Q: What does WC give for SiGe₄C₃ (P4̄3m) (remark: doubtful: it includes the strain energy of another functional's geometry)?
A: The energy of mixing from Si5C3 and Ge5C3 in the P-43m structure is 55.80 meV/atom.